Computed values

crystal	space group	system	functional	remark	result
NbW2(100) surface	Fmmm, orthorhombic	slab thickness = 6.4 Å	PBEsol	doubtful: it includes the strain energy of another functional's geometry	surface formation energy 4.02 J/m²
TiSn3S7Te	R3m	neutral S vacancy (site 3 of 3), 24-atom cell	PBEsol	-	theoretical electronic gap between occupied and empty levels 0.000 eV
Al5InP6	Cm, monoclinic	-	PBEsol	-	ΔE_f -0.52 eV/atom
GaInNSb	R3m, rhombohedral	-	MACE-MPA-0 (machine-learned potential)	without LO-TO splitting	highest Γ-point phonon frequency 465 cm^-1